First-principles data

formula; symmetry; method; theoretical widest gap near the Fermi level [eV]; theoretical gap between filled and empty levels [eV]
Hf3ZrS7Se; P3m1; HSE06+D3(BJ); 1.083; 1.083